First-principles data

At the r²SCAN+D3(BJ)-ATM level, aluminum gallium antimonide (AlGaSb2) (space group P3m1, no. 156) (remark: without LO-TO splitting) shows a highest optical phonon frequency at Γ of 324 cm^-1.
At the PBE level, tin germanide (SnGe) (space group P6_3mc, no. 186) (remark: without LO-TO splitting) shows a highest optical phonon frequency at Γ of 222 cm^-1.